Simulation summary

## otherwise H-covered Si(001)-2×1, reaction GeH3SiH3(g) → GeH3* + SiH3* (dissociative adsorption) at the two atoms of one dimer (bare Si and bare Si), 2.36 nm² cell
transition-state theory on HSE06-D3(BJ)//r2SCAN+rVV10 results
remark: r2SCAN+rVV10 missed its lab check on barriers; a lower path may exist
log10 k for the surface reaction of the adsorbed reactant (k in s⁻¹, 800 °C): 8.4
log10 k for the surface reaction of the adsorbed reactant (k in s⁻¹, 1000 °C): 9.1

## hydroxylated α-Al2O3(0001), with 15.3 bridging OH per nm², reaction O-Co(C5H5)* + H2O → O-Co(OH)* + CpH (co-reactant's ligand exchange; following O-H* + CoCp2 → O-Co(C5H5)* + CpH; the grafted Co is bonded to one O and two OH of the surface), 1.37 nm² cell
transition-state theory on HSE06-D3(BJ)//r2SCAN+rVV10 results
remark: r2SCAN+rVV10 missed its lab check on barriers; a higher saddle may lie on the way; the products lie above the transition state; the reference surface isn't in its lowest form; the reference surface relaxed to a lower form; the surface rearranged as it relaxed
log10 k (s⁻¹) for barrier crossing from the adsorbed state, 300 °C: 2.4
log10 k (s⁻¹) for barrier crossing from the adsorbed state, 400 °C: 3.9